Within DFT (PBEsol), the band of the bend of CH bonded to two C and Hf (mixed with the C-C stretch of CH bonded to two C and Hf; the 2nd highest in wavenumber of 5 such; 4 modes per cell) at the reacting site after the step O-H* + Hf(MeCp)2Me(OMe) → O-Hf(MeCp)2(OMe)* + CH4 on OH-terminated α-cristobalite SiO<sub>2</sub>(101) with 4.9 single Si-OH groups per nm² (1.6 nm² cell) (remark: not checked against measurements; another conformer than in r2SCAN+rVV10; the product may have lower forms) is found to have an absolute IR intensity A per cell (E-field perpendicular to the surface) of 35 km/mol.
The band of the bend of SiH bonded to three Si (6 modes per cell) at the reacting site after the step N-H* + HfCl4 → N-HfCl3* + HCl on (2×1)-reconstructed Si(100) surface with each dimer capped by one NH<sub>2</sub> and one H and all NH<sub>2</sub> on the same side of the row (1.2 nm² cell) was studied in DFT (PBEsol) (remark: not checked against measurements; the product may have lower forms), where its absolute IR intensity A per cell (E-field perpendicular to the surface) equals 2.1 km/mol.
Within DFT (PBEsol), the band of the O-C stretch of CH3 bonded to O (2 modes per cell) at the reacting site after the step N-H* + Si(nPr)(OMe)3 → N-Si(nPr)(OMe)2* + MeOH on β-Si<sub>3</sub>N<sub>4</sub>(0001) with surface densities of 6.0 nm⁻² for NH<sub>2</sub> and 6.0 nm⁻² for NH (1.5 nm² cell) (remark: not checked against measurements; the product may have lower forms; rough, from few k-points) is found to have an IR intensity per cell summed over both in-plane directions of 330 km/mol.